Simulation summary

With G0W0@ωB97X-D3(BJ)//ωB97X-D3(BJ), we obtain for gaseous W(CF3)Cl5 (name: pentachloro(trifluoromethyl)tungsten) (remark: not checked against measurements) an ionization energy of occupied level 7, counted from the highest, degenerate levels grouped of 13.4 eV, an ionization energy of occupied level 8, counted from the highest, degenerate levels grouped of 13.7 eV, an ionization energy of occupied level 9, counted from the highest, degenerate levels grouped of 14.3 eV, an ionization energy of occupied level 10, counted from the highest, degenerate levels grouped of 14.4 eV, an ionization energy of occupied level 11, counted from the highest, degenerate levels grouped of 14.7 eV and an ionization energy of occupied level 12, counted from the highest, degenerate levels grouped of 15.2 eV. With G0W0@ωB97X-D3(BJ)//ωB97X-D3(BJ), we obtain for gaseous SiF3(OCH2CF3) (name: trifluoro(2,2,2-trifluoroethoxy)silane) an ionization energy of occupied level 7, counted from the highest, degenerate levels grouped of 17.2 eV, an ionization energy of occupied level 8, counted from the highest, degenerate levels grouped of 17.8 eV, an ionization energy of occupied level 9, counted from the highest, degenerate levels grouped of 18.7 eV, an ionization energy of occupied level 10, counted from the highest, degenerate levels grouped of 18.8 eV and an ionization energy of occupied level 11, counted from the highest, degenerate levels grouped of 19.9 eV. Calculations on gaseous RuS2 (name: ruthenium disulfide) with G0W0@ωB97X-D3(BJ)//ωB97X-D3(BJ) (remark: not checked against measurements; a ground state's spin is unsure) yield an ionization energy of occupied level 7, counted from the highest, degenerate levels grouped of 10.5 eV, an ionization energy of occupied level 8, counted from the highest, degenerate levels grouped of 11.2 eV, an ionization energy of occupied level 9, counted from the highest, degenerate levels grouped of 11.6 eV, an ionization energy of occupied level 10, counted from the highest, degenerate levels grouped of 11.6 eV, an ionization energy of occupied level 11, counted from the highest, degenerate levels grouped of 11.8 eV and an ionization energy of occupied level 12, counted from the highest, degenerate levels grouped of 12.1 eV. With G0W0@ωB97X-D3(BJ)//ωB97X-D3(BJ), we obtain for gaseous (CH2SiCl2)2 (name: 1,1,3,3-tetrachloro-1,3-disilacyclobutane) an ionization energy of occupied level 7, counted from the highest, degenerate levels grouped of 13.3 eV, an ionization energy of occupied level 8, counted from the highest, degenerate levels grouped of 13.7 eV, an ionization energy of occupied level 9, counted from the highest, degenerate levels grouped of 13.7 eV, an ionization energy of occupied level 10, counted from the highest, degenerate levels grouped of 14.3 eV, an ionization energy of occupied level 11, counted from the highest, degenerate levels grouped of 14.9 eV and an ionization energy of occupied level 12, counted from the highest, degenerate levels grouped of 15.3 eV. With G0W0@ωB97X-D3(BJ)//ωB97X-D3(BJ), we obtain for gaseous SiMeI2 (name: diiodo(methyl)silicon) (remark: not checked against measurements) an ionization energy of occupied level 7, counted from the highest, degenerate levels grouped of 11.0 eV, an ionization energy of occupied level 8, counted from the highest, degenerate levels grouped of 11.6 eV, an ionization energy of occupied level 9, counted from the highest, degenerate levels grouped of 11.8 eV, an ionization energy of occupied level 10, counted from the highest, degenerate levels grouped of 12.1 eV, an ionization energy of occupied level 11, counted from the highest, degenerate levels grouped of 12.3 eV and an ionization energy of occupied level 12, counted from the highest, degenerate levels grouped of 14.9 eV. Calculations on gaseous Rh(NH2)2 (name: diamidorhodium) with G0W0@ωB97X-D3(BJ)//ωB97X-D3(BJ) (remark: not checked against measurements) yield an ionization energy of occupied level 7, counted from the highest, degenerate levels grouped of 9.8 eV, an ionization energy of occupied level 8, counted from the highest, degenerate levels grouped of 9.9 eV, an ionization energy of occupied level 9, counted from the highest, degenerate levels grouped of 10.6 eV, an ionization energy of occupied level 10, counted from the highest, degenerate levels grouped of 12.7 eV, an ionization energy of occupied level 11, counted from the highest, degenerate levels grouped of 14.6 eV and an ionization energy of occupied level 12, counted from the highest, degenerate levels grouped of 14.9 eV. Calculations on gaseous AlCl(OtBu) (name: (tert-butoxo)chloroaluminium) with G0W0@ωB97X-D3(BJ)//ωB97X-D3(BJ) (remark: not checked against measurements) yield an ionization energy of occupied level 7, counted from the highest, degenerate levels grouped of 13.3 eV, an ionization energy of occupied level 8, counted from the highest, degenerate levels grouped of 13.5 eV, an ionization energy of occupied level 9, counted from the highest, degenerate levels grouped of 14.0 eV, an ionization energy of occupied level 10, counted from the highest, degenerate levels grouped of 14.3 eV, an ionization energy of occupied level 11, counted from the highest, degenerate levels grouped of 14.5 eV and an ionization energy of occupied level 12, counted from the highest, degenerate levels grouped of 15.6 eV. Calculations on gaseous SnCl2(OiPr) (name: dichloro(isopropoxo)tin) with G0W0@ωB97X-D3(BJ)//ωB97X-D3(BJ) (remark: not checked against measurements) yield an ionization energy of occupied level 7, counted from the highest, degenerate levels grouped of 12.2 eV, an ionization energy of occupied level 8, counted from the highest, degenerate levels grouped of 12.5 eV, an ionization energy of occupied level 9, counted from the highest, degenerate levels grouped of 12.9 eV, an ionization energy of occupied level 10, counted from the highest, degenerate levels grouped of 13.1 eV, an ionization energy of occupied level 11, counted from the highest, degenerate levels grouped of 13.3 eV and an ionization energy of occupied level 12, counted from the highest, degenerate levels grouped of 13.4 eV. Calculations on gaseous Au(NH3) (name: amminegold) with G0W0@ωB97X-D3(BJ)//ωB97X-D3(BJ) (remark: not checked against measurements) yield an ionization energy of occupied level 7, counted from the highest, degenerate levels grouped of 13.7 eV, an ionization energy of occupied level 8, counted from the highest, degenerate levels grouped of 18.0 eV and an ionization energy of occupied level 9, counted from the highest, degenerate levels grouped of 28.9 eV. Calculations on gaseous Ir(iPr-amd)(C2H4) (name: (N,N'-diisopropylacetamidinato)(ethylene)iridium) with G0W0@ωB97X-D3(BJ)//ωB97X-D3(BJ) (remark: not checked against measurements) yield an ionization energy of occupied level 7, counted from the highest, degenerate levels grouped of 11.3 eV, an ionization energy of occupied level 8, counted from the highest, degenerate levels grouped of 11.6 eV, an ionization energy of occupied level 9, counted from the highest, degenerate levels grouped of 12.1 eV, an ionization energy of occupied level 10, counted from the highest, degenerate levels grouped of 12.4 eV, an ionization energy of occupied level 11, counted from the highest, degenerate levels grouped of 12.8 eV and an ionization energy of occupied level 12, counted from the highest, degenerate levels grouped of 13.0 eV. With G0W0@ωB97X-D3(BJ)//ωB97X-D3(BJ), we obtain for gaseous Y(EtCp) (name: (ethylcyclopentadienyl)yttrium) (remark: not checked against measurements; a ground state's spin is unsure) an ionization energy of occupied level 7, counted from the highest, degenerate levels grouped of 13.4 eV, an ionization energy of occupied level 8, counted from the highest, degenerate levels grouped of 13.7 eV, an ionization energy of occupied level 9, counted from the highest, degenerate levels grouped of 13.8 eV, an ionization energy of occupied level 10, counted from the highest, degenerate levels grouped of 14.7 eV, an ionization energy of occupied level 11, counted from the highest, degenerate levels grouped of 15.5 eV and an ionization energy of occupied level 12, counted from the highest, degenerate levels grouped of 16.9 eV. Calculations on gaseous AlMe(OMe) (name: methoxo(methyl)aluminium) with G0W0@ωB97X-D3(BJ)//ωB97X-D3(BJ) (remark: not checked against measurements) yield an ionization energy of occupied level 7, counted from the highest, degenerate levels grouped of 15.3 eV, an ionization energy of occupied level 8, counted from the highest, degenerate levels grouped of 15.4 eV, an ionization energy of occupied level 9, counted from the highest, degenerate levels grouped of 16.2 eV, an ionization energy of occupied level 10, counted from the highest, degenerate levels grouped of 22.1 eV, an ionization energy of occupied level 11, counted from the highest, degenerate levels grouped of 22.1 eV and an ionization energy of occupied level 12, counted from the highest, degenerate levels grouped of 30.3 eV.